First-principles data

PBEsol ΔSCF on r2SCAN geometries run on TiN(001)/a-HfO2/TiN(001) MIM structure with 5.2 added oxygen atoms per nm², Hf atom (bonded to 6 O at 1.96 to 2.54 Å; 2.6 Å from the defect's centre; 5.5 Å into the amorphous HfO2 from the electrode's outer plane) at an O vacancy (4.2 Å into the amorphous HfO2 from the electrode's outer plane) in a stack (remark: atoms' shifts narrowly missed their lab check; one small model of the interface; the stack has a lower, rebuilt form; includes a wider rearrangement of the stack; atoms move off their sites; the defect has rebonded away from its first site; the oxide's binding energies are probably too high) finished: Hf 4f binding-energy shift from gaseous HfF4 (Fermi-level reference for the solid, vacuum-level reference for the gas) = -8.60 eV